DFT results

Sr8Ag in I4/mmm, (001) surface, 6.6 Å film
functional: PBEsol
DOS near EF (about ±0.2 eV): 1.147 states/eV per atom

TiVW (100) surface in P4/nmm, #129, 10.8 Å film
functional: LDA
DOS near EF (about ±0.2 eV): 1.291 states/eV per atom

CrZrCN (11-20) surface in R3m, #160, 6.3 Å film
functional: r2SCAN
remark: not the ground state
DOS near EF (about ±0.2 eV): 0.426 states/eV per atom
spin polarisation near the Fermi level: 20.69 %
largest on-site spin moment: 2.082 Bohr magnetons

Ir2CoPt (110) surface in P4mm, #99, 5.7 Å film
functional: PBEsol
DOS near EF (about ±0.2 eV): 1.437 states/eV per atom
spin polarisation near the Fermi level: -15.18 %
largest on-site spin moment: 1.553 Bohr magnetons

TiMoCu (100) surface in P4/nmm, #129, 4.7 Å film
functional: r2SCAN
DOS near EF (about ±0.2 eV): 0.896 states/eV per atom

LaCo2Ga5 in Immm, #71
functional: MS-B86bl
DOS near EF (about ±0.2 eV): 0.517 states/eV per atom

Pd8CuIn2 (100) surface in C2/m, #12, 20.0 Å film
functional: HSE06
DOS near EF (about ±0.2 eV): 0.263 states/eV per atom

Y2NBi in P4/nmm, (100) surface, 6.8 Å film
functional: PBEsol
DOS near EF (about ±0.2 eV): 0.257 states/eV per atom

Mg2Ir2Si (100) surface in P4/mbm, #127, 12.2 Å film
functional: TM
DOS near EF (about ±0.2 eV): 0.430 states/eV per atom

TaMoS3Te in P2/m, #10, 2D form, 1 layer
functional: r2SCAN+rVV10
DOS near EF (about ±0.2 eV): 0.512 states/eV per atom

SrY4In5 in P4/mmm, #123
functional: HISS
DOS near EF (about ±0.2 eV): 0.439 states/eV per atom

Rh2Cu5 (001) surface in C2/c, #15, 10.0 Å film
functional: r2SCAN+D3(BJ)
DOS near EF (about ±0.2 eV): 0.929 states/eV per atom

MoNiCu2 (110) surface in P4mm, #99, 3.7 Å film
functional: MS-PBEl
DOS near EF (about ±0.2 eV): 0.634 states/eV per atom

HfGeTe in P4/nmm, #129
functional: PBEsol
DOS near EF (about ±0.2 eV): 0.210 states/eV per atom

Ag2In3 (100) surface in C2/m, #12, 4.5 Å film
functional: PBEsol
remark: doubtful
DOS near EF (about ±0.2 eV): 0.468 states/eV per atom

ZrAgAl (10-10) surface in P-62m, #189, 17.6 Å film
functional: PBEsol
DOS near EF (about ±0.2 eV): 0.729 states/eV per atom

YAuBi2, (101) slab, about 8 Å thick ({112} on the underlying tetragonal axes), with Sn for the outermost Bi
functional: r2SCAN
remark: doubtful: this method may have relaxed the cell to another structure than the given one
DOS near EF (about ±0.2 eV): 0.371 states/eV per atom

HfPdAu2 (001) surface in Pmmn, #59, 15.0 Å film
functional: LDA
DOS near EF (about ±0.2 eV): 0.509 states/eV per atom

ZrMo2SiC4 (11-20) surface in P3m1, #156, 8.5 Å film
functional: AM05
DOS near EF (about ±0.2 eV): 0.484 states/eV per atom

WMoC2 in Imm2, #44
functional: r2SCAN
DOS near EF (about ±0.2 eV): 0.168 states/eV per atom

Cd2SSe (100) surface in Pmmn, #59, 9.7 Å film
functional: r2SCAN
DOS near EF (about ±0.2 eV): 0.113 states/eV per atom

MgNb2Ir2 (100) surface in P4/mbm, #127, 3.8 Å film
functional: r2SCAN+SOC
DOS near EF (about ±0.2 eV): 1.380 states/eV per atom

VCo2Si3 in R3m, (11-20) surface, 7.5 Å film
functional: r2SCAN
DOS near EF (about ±0.2 eV): 0.595 states/eV per atom

Ru3B (110) surface in Cmcm, #63, 10.6 Å film
functional: HSE06
DOS near EF (about ±0.2 eV): 0.602 states/eV per atom